Calculated properties

ordered W0.5Mo0.5Te2 (P-6m2) (+1.6% biaxial strain in the (0001) plane, other dimensions held) was studied in HSE06@PBE, where its calculated band gap equals 1.09 eV.
Within r²SCAN+D4, Br2Cl2NaSb (Pm) (+2% biaxial strain in the (100) plane) is found to have a calculated band gap of 1.91 eV.
HfN2OSi (Cm) was studied in PBE0, where its calculated band gap equals 5.20 eV.
InAlGa2O6 (Cm) was studied in PBEsol0, where its calculated band gap equals 4.34 eV.
Al3Ga3N4P2 (Cm) (-2.4% biaxial strain in the (001) plane) was studied in GGA-PBEsol, where its calculated band gap equals 0.00 eV.
AlBN2 (P3m1) was studied in GW (G₀W₀@PBE), where its calculated band gap equals 5.60 eV.
Within HSE06@PBE, an atomically thin sheet of ordered SnS0.75Se0.25 (+0.75% biaxial strain in its plane) is found to have a calculated band gap of 1.27 eV.
Within rSCAN, ordered Si2.5Ge0.5C2 (I-4) (+0.5% biaxial strain in the (001) plane) is found to have a calculated band gap of 1.17 eV.
Within GGA-PBE, HgPt6Sn (R-3m) is found to have a calculated band gap of 0.00 eV.
An atomically thin sheet of Hf2S2Se4Zr was studied in GGA-PBEsol, where its calculated band gap equals 0.55 eV.
Sc2InAlO6 (R3) was studied in SCAN, where its calculated band gap equals 3.96 eV.
Within PBE0@PBE, TaNbN2 (C2) (-3.6% uniaxial strain along [100], other dimensions held) (remark: doubtful: the step to a band edge, which was taken from another method's bands, may not hold here) is found to have a calculated band gap of 1.68 eV.
AsCa2Cl (P3m1) was studied in HSE06@PBE, where its calculated band gap equals 2.35 eV.
diamond-cubic Ge (Fd-3m) (at 1.5 GPa) was studied in GW (G₀W₀@PBE), where its calculated band gap equals 0.87 eV.
Experimentally, CaF2 (Fm-3m) at ambient pressure has a band gap of 12.0 eV (298 K). fluorite CaF2 (at 2.5 GPa) was studied in PBE0@PBE, where its calculated band gap equals 10.51 eV.
ordered Sc0.75In0.25N (C2/m) (+2% biaxial strain in the (001) plane) was studied in SCAN, where its calculated band gap equals 1.34 eV.
As measured, AlN (P63mc) has a band gap of 6.28 eV (wurtzite, 300 K). AlN was studied in HSEsol, where its calculated band gap equals 5.33 eV.
Measurements on unstrained N4Si3 (amorphous) find a band gap of 5.0 eV (298 K). β-N4Si3 (P63/m) (+2% biaxial strain in the (10-10) plane) was studied in GGA-PBEsol, where its calculated band gap equals 3.79 eV.
CoCuPt (P3m1) (+1.5% biaxial strain in the (0001) plane) was studied in GGA-PBE, where its calculated band gap equals 0.00 eV.
Hg3MgS8Zn4 (Pm) was studied in PBE0@PBE, where its calculated band gap equals 2.48 eV.
In experiments on N4Sn3 (γ, spinel, Fd-3m), the band gap is 1.55 eV. Within PBE+D3, N4Sn3 (P63) is found to have a calculated band gap of 0.27 eV.
InNaTe2 (I4/mcm) was studied in GGA-PBE, where its calculated band gap equals 0.57 eV.
In experiments on unstrained MgP2Si (chalcopyrite, I-42d), the band gap is 2.03 eV. chalcopyrite MgP2Si (-0.8% uniaxial strain along [001]) was studied in GGA-PBEsol, where its calculated band gap equals 1.10 eV.
O4SiTi (P21) was studied in r²SCAN, where its calculated band gap equals 4.55 eV.